Calculated properties

Crystal; Symmetry; Case; Functional; Remark; Result
HfO2; Pca21; W on Hf's site, net spin 0 μB at charge -4 and 1 μB at charge -5; HISS; "one charge is never the lowest (negative U); an unsure charge correction; such barriers missed their lab check, and real ones can be far lower"; "classical capture barrier from the configuration-coordinate curves (electron capture at charge -4) 0.08 eV; Marcus capture barrier (electron capture at charge -4) 0.09 eV"
monoclinic ZrO2; P21/c; Nb on Zr's site next to interstitial F, charge -1, spin 1/2, about C1 symmetry, nucleus: Zr with 7 O at 2.04 to 2.30 Å, 3.8 Å from the atom with the most spin; PBEsol on HSE06 geometries; "hardly checked against measurements for such a metal; the isotropic part lacks core polarization"; axial ⁹¹Zr hyperfine coupling b (A∥ = a + 2b) -1.28 MHz
polar orthorhombic Hf0.5Zr0.5O2(111) thin film (space group Pca2_1) with rhodium (111) top and bottom electrodes shorted together; -; 6 cation planes thick, ordered alloy, fcc Rh strained to fit the film, abrupt single-domain model, polarization counted from cubic fluorite, polarized from bottom to top, with one O vacancy just under cation plane 6 from the bottom (by its place in the cubic fluorite), on a site that is fourfold in the bulk, one per 45 Å², neutral cell; r²SCAN+rVV10; not checked against measurements; "distance from the emptied site to the nearest Zr (after relaxation) 2.36 Å; distance from the emptied site to the nearest O (after relaxation) 2.10 Å; distance from the emptied site to the nearest Hf (after relaxation) 2.34 Å"
clean Rh(111) surface; -; "F atom (bonded to 3 Rh of the surface; one of 2 alike) of the adsorbed product of the step WF5* → WF4* + F* (earlier: WF6 dissociates at its bond to F), coverage 1.01 per nm²"; r²SCAN on r²SCAN+rVV10 geometries; the product may have lower forms; "Bader charge of F (ground state) -0.62 e; Bader charge of F (with the core hole, counting its charge) -0.04 e; adsorbate's gain of Bader electrons with the core hole (which overstates the charge transfer) 0.48"